Calculated properties

In2Ga3N2As3 in Imm2, (100) surface, 5.8 Å film; rSCAN; workfunction: 4.77 eV